Simulation summary

PBE+D3 predicts that ZnCdMg2O4 (Imm2, No. 44) (remark: doubtful: it includes the strain energy of another functional's geometry) has an energy relative to the P4mm order with 29% unlike pairs of -6.459 meV/atom.